DFT results

formula & symmetry & system & functional & remark & E_form at the VBM (q = +3) [eV] & E_form at the VBM (q = +2) [eV] & E_form at the VBM (q = +1) [eV] & E_form at the VBM (q = 0) [eV] & E_form at the VBM (q = -1) [eV] & E_form at the VBM (q = -2) [eV] \\
\hline
wurtzite AlAs & P63mc & interstitial As, in the growth that favours it most & r2SCAN with HSE06 band edges & further charges may be stable & 2.47 & 2.69 & 2.74 & 3.19 & 4.35 & 7.29 \\